DFT results

Formula, Space group, Case, Method, Remark, Result
stannite Cu₂ZnGeSe₄, "I4̄2m, No. 121", "Na_Cu center, 1 of 8 replaced", r2SCAN+SOC, doubtful: it includes the strain energy of another functional's geometry, substitution energy E_sub -1.04 eV
CaYAgS3, P21/m, "(100) surface, 21.9 Å film", HSE06 hybrid DFT, -, IP 6.04 eV
SrCaPd₂Ga₄Si₂, "C2, No. 5", -, PET-OMat-S (machine-learned potential), -, G_Hill 29.56 GPa; VRH Young's modulus 77.64 GPa; highest Γ-point phonon frequency of the simulation cell 316.7 cm^-1; alloy formation enthalpy from the Imm2 parent compounds CaPdGa₂Si and SrPdGa₂Si 3.328 meV/atom; polycrystalline Poisson's ratio ν (Hill average) 0.313; vL (polycrystal) 4.330 km s⁻¹
Ge₂Si₂C, "Cm, No. 8", -, vdW-DF3-opt1, -, theoretical band gap Eg 0.00 eV
Ba₂ZrSnO₆, "Fm3̄m, No. 225", "Se_O center, 1 of 24 replaced", DFT-LDA, doubtful: it includes the strain energy of another functional's geometry, substitution energy E_sub 6.10 eV
Cs₂GeBr₃Cl₂I, "Cm, No. 8", -, r2SCAN meta-GGA, -, K0 11 GPa
BaCu2Si, P63/mmc, -, DFT-LDA, doubtful: it includes the strain energy of another functional's geometry, ΔEf -0.26 eV per atom
ZrAuIn, P-62m, -, DFT (PBEsol), -, mean atomic volume 20.2 Å³/atom